Calculated properties

Task: estimate the transition-state theory on optB88-vdW//r²SCAN+rVV10 result for the reaction Hf(NMe2)4 → Hf(NMe2)3* + NMe2* (Hf(NMe2)4 = tetrakis(dimethylamido)hafnium) at a full inhibitor layer of aniline (bound by aniline → C6H6N* + ½ H2; 1.9 per nm²) on bare Ru(0001) surface (surface cell area 1.57 nm², p = 10 Pa) (remark: not checked against measurements; from a constrained structure, not a true saddle; with estimated vibrations).
Answer: log10 of the rate constant of the reaction from the adsorbed state in s⁻¹ (250 °C) -2.3

Q: What does transition-state theory on optB88-vdW//r²SCAN+rVV10 give for the reaction O-[C6H11]* + Ru(EtCp)2 → O-Ru(EtCp)* + [C6H11]EtCp (Ru(EtCp)2 = bis(ethylcyclopentadienyl)ruthenium) at a full inhibitor layer of 3-hexyne (bound by hexyne + H* → C6H11*; 2.7 per nm²), less one molecule per cell, on a-TiO2 with an OH site density of 4.1 sites/nm² (surface cell area 1.46 nm², p = 10 Pa) (remark: not checked against measurements; an unconfirmed saddle; one patch of a glass that a learned potential made; with estimated vibrations)?
A: The log10 of the rate constant of the reaction from the adsorbed state in s⁻¹ (250 °C) is -7.9.

Q: What does transition-state theory on rev-vdW-DF2//r²SCAN+rVV10 give for the reaction MoO2Cl2 → MoO2Cl2* (between the inhibitors) at a full inhibitor layer of butylamine (bound by BuNH2 → C4H10N* + ½ H2; 5.6 per nm²) on bare TiN(100) surface (surface cell area 1.78 nm², p = 10 Pa) (remark: not checked against measurements; from a constrained structure, not a true saddle; the top may be a constrained point on the way into the layer; with estimated vibrations)?
A: The log10 of the rate constant of the reaction from the adsorbed state in s⁻¹ (400 °C) is 6.5.

Task: estimate the transition-state theory on optB88-vdW//r²SCAN+rVV10 result for the reaction [C6H5S]* + HfCl4 → Cl* + [C6H5S]HfCl3 at a full inhibitor layer of benzenethiol (bound by PhSH + NH2* → C6H5S* + NH3; 3.4 per nm²), less one molecule per cell, on amorphous Si3N4 film surface with NH2 and NH site densities of 4.3 and 4.3 nm⁻², respectively (surface cell area 1.16 nm², p = 10 Pa) (remark: not checked against measurements; an unconfirmed saddle; its edge-sharing tetrahedra may be unusually reactive; one patch of a glass that a learned potential made; the slab has a lower form; with estimated vibrations).
Answer: log10 of the rate constant of the reaction from the adsorbed state in s⁻¹ (250 °C) -4.5

Q: What does transition-state theory on HSE06-D3(BJ)//r²SCAN+rVV10 give for the reaction [C4H12NSi]* + Mo(C6H6)2 → [C4H12NSi]Mo(C6H6)* + C6H6 at a full inhibitor layer of bis(dimethylamino)dimethylsilane (bound by SiMe2(NMe2)2 + H* → SiC4H12N* + C2H7N; 1.8 per nm²), less one molecule per cell, on a-Al2O3 with an OH site density of 7.2 sites/nm² (surface cell area 1.11 nm², p = 10 Pa) (remark: not checked against measurements; an unconfirmed saddle; one patch of a glass that a learned potential made; the slab has a lower form; with estimated vibrations)?
A: The log10 of the rate constant of the reaction from the adsorbed state in s⁻¹ (250 °C) is -17.6.

Task: estimate the transition-state theory on HSE06-D3(BJ)//r²SCAN+rVV10 result for the reaction O-H* + HfI4 → O-HfI3* + HI at a full inhibitor layer of butylphosphonic acid (bound by BuPO3H2 + OH* → PC4H10O3* + H2O; 3.3 per nm²), less one molecule per cell, on a-HfO2 with an OH site density of 6.7 sites/nm² (surface cell area 1.19 nm², p = 10 Pa) (remark: not checked against measurements; from a constrained structure, not a true saddle; one patch of a glass that a learned potential made; the products lie above the transition state; with estimated vibrations).
Answer: log10 of the rate constant of the reaction from the adsorbed state in s⁻¹ (250 °C) 3.0

Q: What does transition-state theory on optB88-vdW//r²SCAN+rVV10 give for the reaction Ru(chd)(CO)3 → Ru(chd)(CO)2* + CO (Ru(chd)(CO)3 = tricarbonyl(1,3-cyclohexadiene)ruthenium) at a full inhibitor layer of butylphosphonic acid (bound by BuPO3H2 + OH* → PC4H10O3* + H2O; 3.4 per nm²), less one molecule per cell, on a-SiO2 with an OH site density of 4.1 sites/nm² (surface cell area 1.45 nm², p = 10 Pa) (remark: not checked against measurements; from a constrained structure, not a true saddle; one patch of a glass that a learned potential made; the slab has a lower form; with estimated vibrations)?
A: The log10 of the rate constant of the reaction from the adsorbed state in s⁻¹ (250 °C) is -5.3.

Q: What does transition-state theory on optB88-vdW//r²SCAN+rVV10 give for the reaction Si-H* + Ru(tmm)(CO)3 → Si-Ru(CO)3(tmm·H)* (Ru(tmm)(CO)3 = tricarbonyl(trimethylenemethane)ruthenium) at a full inhibitor layer of butylphosphonic acid (bound by BuPO3H2 + H* → PC4H10O3* + H2; 5.1 per nm²), less one molecule per cell, on Si(100)-(2×1) with H-Si-Si-H surface dimers (one H per dimer atom) (surface cell area 1.18 nm², p = 10 Pa) (remark: not checked against measurements; a surface atom is drawn up, over an unknown barrier; from a constrained structure, not a true saddle; other bonds change too; with estimated vibrations)?
A: The log10 of the rate constant of the reaction from the adsorbed state in s⁻¹ (250 °C) is -39.8.

Q: What does transition-state theory on optB88-vdW//r²SCAN+rVV10 give for the reaction Hf(NMe2)4 → Hf(NMe2)3* + NMe2* (Hf(NMe2)4 = tetrakis(dimethylamido)hafnium) at a full inhibitor layer of pyridine (bound by pyridine → C5H4N* + ½ H2; 4.6 per nm²), less one molecule per cell, on bare Mo(110) surface (surface cell area 1.54 nm², p = 10 Pa) (remark: not checked against measurements; with estimated vibrations)?
A: The log10 of the rate constant of the reaction from the adsorbed state in s⁻¹ (250 °C) is -9.6.

Q: What does transition-state theory on HSE06-D3(BJ)//r²SCAN+rVV10 give for the reaction O-H* + HfCpCl3 → O-HfCl3* + CpH (HfCpCl3 = trichloro(cyclopentadienyl)hafnium) on a-Ta2O5 with an OH site density of 4.7 sites/nm² (surface cell area 1.27 nm², p = 10 Pa) (remark: r2SCAN+rVV10 missed its lab check on sticking probabilities; includes a surface proton's move; one patch of a glass that a learned potential made; other bonds change too; the slab has a lower form; with estimated vibrations)?
A: The log10 of the rate constant of the reaction from the adsorbed state in s⁻¹ (250 °C) is -0.7.

Task: estimate the transition-state theory on optB88-vdW//r²SCAN+rVV10 result for the reaction Hf(NMe2)4 → Hf(NMe2)3* + NMe2* (Hf(NMe2)4 = tetrakis(dimethylamido)hafnium) at a full inhibitor layer of hexanethiol (bound by HexSH → C6H13S* + ½ H2; 6.1 per nm²) on bare Cu(111) surface (surface cell area 1.48 nm², p = 10 Pa) (remark: not checked against measurements; a surface atom is drawn up, over an unknown barrier; from a constrained structure, not a true saddle; its electronic state is in doubt; with estimated vibrations).
Answer: log10 of the rate constant of the reaction from the adsorbed state in s⁻¹ (250 °C) -24.3

Task: estimate the transition-state theory on optB88-vdW//r²SCAN+rVV10 result for the reaction Hf(NEtMe)4 → Hf(NEtMe)3* + NEtMe* (Hf(NEtMe)4 = tetrakis(ethylmethylamido)hafnium) at a full inhibitor layer of butanal (bound by butanal → C4H7O* + ½ H2; 4.0 per nm²) on bare W(110) surface (surface cell area 1.48 nm², p = 10 Pa) (remark: not checked against measurements; from a constrained structure, not a true saddle; the inhibitors move aside, over an unknown barrier; with estimated vibrations).
Answer: log10 of the rate constant of the reaction from the adsorbed state in s⁻¹ (250 °C) -30.6